Simulation summary

1. zirconium rhodium boride ZrRh3B (No. 221), (1 0 0) face: DFT (r2SCAN) γ_surf 2.2 J/m2
2. Fe7GaAl4 intermetallic (No. 8), (0 0 1) face: DFT (r2SCAN) γ_surf 2.0 J/m2
3. scandium germanide Sc4Ge3 (No. 220), (1 0 0) face: DFT (r2SCAN) γ_surf 1.4 J/m2
4. rubidium thallium telluride RbTlTe (No. 62): r2SCAN+U with the gap of HSE06, with independent particles optical constant k of the film at 365 nm 1.50, film n at 365 nm 3.49
5. barium palladium oxide Ba2PdO3 (No. 71): rev-vdW-DF2 calculated energy gap 0.0 eV
6. ordered CaZr0.5Ti0.5GeO5 (No. 2): DFT (r2SCAN) lattice thermal conductivity along the most conductive direction at 300 K (r2SCAN) 3.75 W/m-K
7. ScHf2Sn intermetallic (No. 63): anisotropic Eliashberg theory in r2SCAN T_c (anisotropic Eliashberg, r2SCAN) 0.0 K
8. scandium aluminum oxide Sc3Al5O12 (No. 148): DFT (r2SCAN) calculated energy gap 5.0 eV
9. hafnium molybdenum oxide HfMoO4 (No. 65): r2SCAN+U frequency of the lowest-lying optic mode at the zone centre 123 cm^-1
10. BiMg2VO6 (Pnma): DFT (r2SCAN) formation enthalpy -2.5 eV/atom
11. Cd3Se2Te (No. 9): r2SCAN+rVV10 shear modulus 14 GPa, Young's modulus E 39 GPa
12. bismuth antimonide (BiSb) (No. 160): r2SCAN+rVV10 orientationally averaged coefficient of linear thermal expansion α_L at 300 K from fully quasiharmonic r²SCAN calculations 13.8 ×10⁻⁶ K⁻¹, fraction of the positive contribution to thermal expansion canceled by modes with negative Grüneisen parameters at 300 K (r2SCAN) 3 %
13. ordered Ba0.875Sr0.125TiO3 (No. 107): r2SCAN with the gap of HSE06, with independent particles maximum principal long-wavelength index of refraction 2.23, oscillator energy in the single-oscillator model of refractive index dispersion 7.4 eV
14. (1 0 0) FO7Ta3 surface (No. 35): DFT (r2SCAN) γ_surf 0.7 J/m2
15. Y2HfO5 (Pnma), temperature: 300: Boltzmann equation in PET-MAD, on a structure that the potential relaxed and DFT didn't average fractional linewidth Γ/ω at T = 300 K from the phonon BTE with an ML potential 8.99 %
16. Mg2HgN2 (I4/mmm): hybrid DFT (HSE06) calculated lowest direct bandgap 0.45 eV